Simulation summary

formula & symmetry & functional & result \\
\hline
Hf$_{3}$TaN & No. 221 & HSE06 & D(E) averaged from about 0.2 eV below to about 0.2 eV above E$_{F}$ 0.380 states/eV per atom; polycrystalline shear modulus in the Voigt-Reuss-Hill approximation 104.8 GPa; Young's modulus (Voigt–Reuss–Hill average) 262.0 GPa; elastic modulus C$_{11}$ 274.8 GPa; elastic modulus C$_{12}$ 124.4 GPa; elastic modulus C$_{44}$ 130.9 GPa \\
NbMo$_{2}$ & No. 67 & r²SCAN+SOC & average volume per atom 16 Å³/atom \\
Al$_{4}$GaN$_{5}$ & No. 166 & r²SCAN+D3(BJ) & formation enthalpy -1.3 eV/atom \\
ScInN$_{2}$ & No. 65 & r2SCAN & polycrystalline shear modulus in the Voigt-Reuss-Hill approximation 122.2 GPa; Young's modulus (Voigt–Reuss–Hill average) 304.0 GPa; Poisson's ratio from the Hill-averaged bulk and shear moduli 0.244; aggregate compressional wave velocity V$_{P}$ 7.485 km s⁻¹; transverse sound velocity v$_{t}$ of the polycrystalline aggregate 4.357 km s⁻¹ \\